DFT results

crystal  system  functional  remark  quadrupole coupling C_Q of ¹⁷O [MHz]
low-density amorphous InGaZnO₄ (5.53 g/cm³)  O atom (bonded to 2 In and 1 Ga; 3.20 Å from the defect) at an O vacancy (charge 0; the missing O was bonded to 2 In, 1 Ga and 1 Zn; nearest metals Zn at 1.5 Å, Ga at 1.6 Å, In at 2.3 Å, In at 2.6 Å and Zn at 3.8 Å)  LAK on r2SCAN geometries  such values missed their lab check; a learned potential made the glass  3.09